Calculated properties

triclinic InAl3SbAs3 in P1, No. 1; PET-OMat-S (machine-learned potential); elastic Debye temperature: 304.2 K